Simulation summary

crystal & symmetry & theory & formation enthalpy [eV per atom] \\
\hline
MoMn$_{4}$N$_{5}$ & P6$_{3}$/mmc & r2SCAN meta-GGA & -0.6 \\
Sn$_{2}$NiPr & Cmcm & r2SCAN meta-GGA & -0.7 \\